DFT results

Task: estimate the HSE result for the vacancy-Zr pair (V_{O}–Zr_{Hf}) in monoclinic HfO2 (charge -1, spin 1/2, on the O site with 4 Hf at a mean 2.20 Å, about C1 symmetry, nucleus: Hf with 6 O at 2.08 to 2.21 Å, 3.27 Å from the atom with the most spin).
Answer: net spin on the atom (in its Voronoi cell) 0.119 electrons, net p spin on the atom (in its PAW sphere) 0.002 electrons and net d spin on the atom (in its PAW sphere) 0.084 electrons